DFT results

Crystal  Case  Method  Remark  Binding energy (positive if bound) relative to 4 separate atoms of interstitial H 6.6 Å into the Si0.75Ge0.25 (Fermi level at the VBM of Si0.75Ge0.25) [eV]
Si vacancy with added 4 H near the interface of HfO2/SiO2 on Si0.75Ge0.25(001) strained to Si  d = 3.1 Å into Si₀.₇₅Ge₀.₂₅, measured from interface 1 (SiO₂ on the upper (001) face of Si₀.₇₅Ge₀.₂₅)  DFT-HSE06  one site in one model; not checked against measurements  7.65